Calculated properties

crystal; symmetry; theory; shortest Hf–C bond length [Å]; shortest Hf–As bond length [Å]; shortest Hf–Ge bond length [Å]
hexagonal Hf4GeC2As; #187; r2SCAN; 2.30; 2.71; 2.85